According to r2SCAN+D3(BJ), a Cl dopant on a S site in Sn3S2Se4 (space group P-3m1) (1 of 8 replaced) has a lattice constant a of 3.784 Å, a unit cell dimension c of 18.50 Å, an avg. dopant–NN distance (3 neighbors) of 2.784 Å and a volume change per atom of 0.803 %.
At the LDA level, Ge4C (space group P-1) shows a density of states within about 0.4 eV of the Fermi energy of 0.065 states/eV per atom.
At the r2SCAN level, Mg3AgIn (space group Pm-3m) shows a lattice constant a of 6.808 Å.
According to LDA, Y2Pd6B(0001) (space group R-3m) (9.3 Å thick) has a vacuum work function of 4.6 eV.
At the HISS level, Ba5Ga2Bi5(110) (space group C2/m) (4.5 Å thick) (remark: doubtful: it includes the strain energy of another functional's geometry) shows a surface energy of 0.5 J m⁻².
According to r2SCAN+rVV10, a neutral Ag-on-Cr antisite defect in Ag2NiCr2Se6 (space group C2/m) (33-atom supercell) has a density of states within about 0.4 eV of the Fermi energy of 0.333 states/eV per atom, a spin polarization around the Fermi energy of 0.95 %, a total magnetic moment per cell of 2.65 μ_B and a maximum site-projected spin moment of 2.984 μ_B.
According to r2SCAN, Zn substituting for Ga in NbAgGa2 (space group P4/mmm) (1 in 16) has a lattice constant a of 4.131 Å, a unit cell dimension c of 3.784 Å, an avg. dopant–NN distance (12 neighbors) of 2.829 Å and a volume change per atom of -0.177 %.
According to HISS, MgHgS2(010) (space group Cm) (9.4 Å thick) (remark: doubtful: the cell's symmetry or starting geometry may have kept it from a lower structure) has an ionization potential (IP) of 6.7 eV.
At the PET-OMat-S (machine-learned potential) level, a Ba dopant on a La site (13-fold site) in La6CoTe2 (space group P31m) (1 of 18 replaced) shows a ΔE_sub of 0.4 eV.
According to r2SCAN+D3(BJ), a sheet of HfSeTe (space group Pm) (1 layer) has a vacuum work function of 4.9 eV.
At the PBEsol level, a Cd dopant on an Au site (next to 7 Ag, 3 Au and 2 Sn) in Au5Ag5Sn2 (space group C2/m) (1 of 15 replaced) shows a density of states within about 0.4 eV of the Fermi energy of 0.279 states/eV per atom.
According to PET-OMat-S (machine-learned potential), a neutral C vacancy (site 2 of 3) in TiNb3C3 (space group R3m) (28-atom cell, from the pure elements) has a formation energy of 1.8 eV.